Simulation summary

| Formula | Symmetry | System | Functional | Remark | Result |
|---|---|---|---|---|---|
| gas-phase reaction e + BF2I → BF2 + I⁺ + 2e | - | - | r2SCAN-D4//ωB97X-D3(BJ) | not checked against measurements | minimum energy thermochemically required for the reaction at 0 K 13.82 eV |
| F⁻-induced Si–O bond scission in Si(CH3)2(OH)–OSi(OH)3 (low-k SiCOH cluster model) in aqueous solution | - | direct mechanism with no adduct intermediate, 3 additional explicit waters, etchant concentration 1 mol/L | ωB97M-V/C-PCM//B3LYP-D4 | this method missed its lab check; the change with temperature is unreliable; a lower path may exist | lg(k/s⁻¹) per bond from Eyring theory at 80 °C and c(etchant) = 1 mol/L -3.9 |
| rutile GeO2 | - | C interstitial, in the most stable geometry along its diffusion pathway | r2SCAN meta-GGA | not checked against measurements | P_min (q = +4, EF at VBM), lowest principal value of the elastic dipole tensor Pij (P > 0 for expansion) 12.4 eV; intermediate principal double-force moment of the defect (elastic dipole, positive = expansive), charge +4, Fermi level at the top of the valence band 18.1 eV; highest principal component of the elastic dipole tensor, P_max (charge state +4, Fermi level at the valence band maximum, positive for expansion of the host) 35.2 eV |
| single C_Si defect 0.4 Å beneath the Si-terminated TaSi2(10-12) surface | - | C displaced from the lattice site after relaxation | BEEF-vdW on rescaled rev-vdW-DF2 geometries | the same calculation in rev-vdW-DF2 missed its lab check on pure metals | substitution energy of C for Si (C referenced to gas-phase CH4 minus 2 H2, Si to solid Si) 3.22 eV; energy change on moving the impurity to this site from an equivalent site 4.2 Å below the surface -1.09 eV |
| decomposition of SiHCl3* to SiCl3* + H* over silicon-terminated tetragonal MoSi2(112) with preadsorbed oxygen (12.1 atoms/nm²) | - | supercell area of 1.24 nm² | r2SCAN+rVV10//rev-vdW-DF2 | not checked against measurements; the surface itself rearranges; the layer rearranges into a lower form than its reference; the layer has a lower arrangement that the search missed; may include a further rebuilding of the surface | reaction energy with each species adsorbed separately -0.52 eV |
| amorphous In-Zn oxide (In:Zn = 2:1) | - | H atom (of a hydroxyl; nearest O at 1.000 and 1.66 Å; its O has In at 2.19 Å (which has 7 O), In at 2.29 Å (4 O), In at 2.43 Å (5 O)) at interstitial H (charge -1; as a hydroxyl; nearest metals In at 2.5 Å, Zn at 2.6 Å, In at 2.7 Å, In at 2.9 Å and In at 2.9 Å) | HSE06 on r2SCAN geometries | such values missed their lab check, which had only other elements; a learned potential made the glass; it may ionize in a larger cell; metals trap two of the electrons, and in HSE06 such forms are almost never as stable as charge +1; includes a lasting rearrangement of the glass | quadrupolar coupling C_Q(²H) 0.197 MHz; asymmetry ηQ of the quadrupole coupling tensor 0.03 |
| antipolar orthorhombic (Pbca) HfO2 with Al on 12.5% of the cation sites and compensating vacancies on 3.12% of the O sites, with the dopants clustered on neighbouring sites | - | fully relaxed Hf28Al4O62 supercell | HSE06 on r2SCAN+rVV10 geometries | not checked against measurements | ΔE_HOMO relative to the polar Pca2_1 phase, aligned at the anions -0.08 eV; CBO with respect to the polar Pca21 phase, aligned at the anions 0.01 eV |
| V_O + 2 Cl near the amorphous SiO2/amorphous InGaZnO4 interface, model 2 | - | 1.2 Å deep in a-InGaZnO4, measured from interface 1 | HSE06 hybrid DFT | one site in one model; includes a wider rearrangement of the stack; not checked against measurements | Eb relative to 2 free Cl atoms (positive if bound), at fixed charge q = +1 4.02 eV; Eb relative to 2 free Cl atoms (positive if bound), at fixed charge q = 0 5.51 eV |
| gas-phase ion-pair dissociation e⁻ + FeH(CO)4 → Fe(CO)4⁺ + H⁻ + e⁻ | - | - | ωB97M-V//ωB97X-D3(BJ) | not checked against measurements; far from the other functionals; a ground state's spin is unsure | minimum energy thermochemically required for the reaction at 0 K 8.77 eV |
| zincblende Si0.5Ge0.5 | F-43m, cubic | B interstitial, an ordered alloy, charge 0, spin 1/2, about Cs symmetry, nucleus: Si with 4 Ge at 2.40 to 2.46 Å, 5.85 Å from the atom with the most spin | PBEsol on HSE06 geometries | this charge is never the stable one; the isotropic part lacks core polarization | ²⁹Si Fermi contact term -54.3 MHz; A_dip(²⁹Si) (A∥ = A_iso + 2A_dip) -3.89 MHz |
| 4H polytype of NdScO3 | - | unstressed P31c structure | r2SCAN+rVV10 | not checked against measurements; the 4H hexagonal cell's phonons weren't tested | smallest lattice constant 5.681 Å; median of the lattice constants a, b and c 5.681 Å; length of the longest cell axis 9.954 Å; formula-unit volume 69.55 Å3; maximum displacement d_max from ideal sites 0.96 Å |
| WCl6* + Si* -> WCl5* + SiCl* step on the Si-terminated tetragonal WSi2(112) slab | - | - | harmonic transition-state theory on rev-vdW-DF2 | this method missed its lab check on barriers | lg(kf/s⁻¹) at 200 °C, site-normalised, unit coverages 4.7; lg(kf/s⁻¹) at 300 °C, site-normalised, unit coverages 6.1; lg(kf/s⁻¹) at 400 °C, site-normalised, unit coverages 7.1; log10 kb (s⁻¹ per site, unit coverages) at 300 °C -1.9 |
| pristine Ru(0001) | - | reaction Ru(dmbd)(CO)3 → C9H9O3Ru* + H* (by C-H scission; Ru(dmbd)(CO)3 = tricarbonyl(2,3-dimethylbutadiene)ruthenium) at a full inhibitor layer of bis(dimethylamino)dimethylsilane (bound by SiMe2(NMe2)2 → SiC6H17N2* + ½ H2; 1.9 per nm²), surface cell area 1.57 nm² | optB88-vdW//r2SCAN+rVV10 | not checked against measurements; an unconfirmed saddle; the inhibitors move aside, over an unknown barrier | transition-state energy relative to the separated reactants 0.74 eV; activation energy Ea referenced to the adsorbed state 1.43 eV; transition-state energy difference between the inhibited and uninhibited surfaces (inhibited − uninhibited, each at its best site) 3.61 eV |
| TS3 for Nb–O cleavage by H3PO4 in the Nb2O5 cluster model NbO(OH)2-ONbO(OH)2 in aqueous solution | - | 3 further explicit waters, etchant at 1 mol/L, a path on which the metal first binds the new group; at this point: 2 H transfers | ωB97M-V/SMD//B3LYP-D4 | - | WBI(Nb–O_leaving) 0.71; IAO atomic charge at the Nb centre 1.89 e; IAO charge on the leaving O -0.82 e |
| loss of one Cl atom from adsorbed SiCl2F to the Co/Si-terminated CoSi(100) surface, leaving SiClF* and Cl* | - | - | RPBE//rev-vdW-DF2 | the top lies below the separated reactants or products | transition-state energy relative to the adsorbed reactant 0.11 eV |
| V_O defect in the interface region of SiO2 on GaN(1-100) | - | layer: amorphous SiO2, distance from interface 2: 3.5 Å, bonded atoms: 2 Si | TASK | one site in one model; the same calculation in HSE06 missed its lab check | +2/0 trap level above the GaN valence band edge 1.47 eV |